Computed values

PBEsol predicts that tetragonal Np2Rh2Sn [P4/mbm, No. 127] (ε_[001] = +3%, uniaxial) has a total magnetic moment per atom of 1.3 μ_B/atom.

AM05 predicts that rhombohedral CrGaB2O6 [R-3, No. 148] (up-up-down spin configuration) has a total magnetic moment per atom of 0.1 μ_B/atom.

LDA predicts that monoclinic Pt2MoS6 [C2/m, No. 12] has a total magnetic moment per atom of 0.2 μ_B/atom.

AM05 gives trigonal Cs2LiCrF6 [P-3m1, No. 164] a total magnetic moment per atom of 0.3 μ_B/atom.

PBEsol predicts that cubic ZrTiCo2 [Fm-3m, No. 225] ((111) plane strained biaxially by -0.8%) has a total magnetic moment per atom of 0.2 μ_B/atom.

rev-vdW-DF2 gives NiS2F2 [C2/m] a total magnetic moment per atom of 0.3 μ_B/atom.

PBEsol predicts that tetragonal Ti3Co2Cu2 [I4/mmm, No. 139] (remark: doubtful) has a total magnetic moment per atom of 0.1 μ_B/atom.

optPBE-vdW predicts that Ru2Co4Ni [R3m] has a total magnetic moment per atom of 0.8 μ_B/atom.

HISS predicts that monoclinic Eu2Pt6Si [C2/m, No. 12] has a total magnetic moment per atom of 1.5 μ_B/atom.

r2SCAN predicts that orthorhombic RhCoAl [Fmmm, No. 69] has a total magnetic moment per atom of 0.7 μ_B/atom.

LDA gives tetragonal Hf2FeIr2CoGa2 [P-4m2, No. 115] a total magnetic moment per atom of 0.1 μ_B/atom.

PBEsol+SOC gives tetragonal PrScSb [I4/mmm, No. 139] a total magnetic moment per atom of 1.2 μ_B/atom.

HISS predicts that Eu2H3Cl [P-3m1] (+1.6% biaxial strain in the (0001) plane) has a total magnetic moment per atom of 2.3 μ_B/atom.

PBEsol+SOC gives tetragonal Cr5Rh [P4/mmm, No. 123] (remark: doubtful) a total magnetic moment per atom of 0.5 μ_B/atom.

GAM predicts that tetragonal Y2NiO4 [I4/mmm, No. 139] (at the lattice parameters of La2NiO4) has a total magnetic moment per atom of 0.0 μ_B/atom.

r2SCAN gives BaCrF6 [R-3m] (spins alternating (10-10) planes) a total magnetic moment per atom of 0.0 μ_B/atom.

MS-PBEl gives cubic NbRhCo4 [F-43m, No. 216] (up-up-down-down spin configuration) a total magnetic moment per atom of 0.0 μ_B/atom.

HSE06 gives Mg5MnPt6 [Immm] (remark: not the ground state) a total magnetic moment per atom of 0.4 μ_B/atom.

optPBE-vdW gives ZrMn6GaSn5 [P-6m2] a total magnetic moment per atom of 1.0 μ_B/atom.

PBEsol predicts that orthorhombic MoIr2Co [Ama2, No. 40] has a total magnetic moment per atom of 0.0 μ_B/atom.

r2SCAN+rVV10 gives β-Mn2V2O7 [C2/m, No. 12] ((001) plane strained biaxially by -1.6%) a total magnetic moment per atom of 0.9 μ_B/atom.

mBEEF gives MgLa2MoO6 [R-3] a total magnetic moment per atom of 0.2 μ_B/atom.

PBEsol predicts that tetragonal MnGa2Se4 [I-4, No. 82] (uniaxially strained by +1% along [001], zero transverse strain) has a total magnetic moment per atom of 0.7 μ_B/atom.

r2SCAN gives K5VO5 [C2/c] a total magnetic moment per atom of 0.0 μ_B/atom.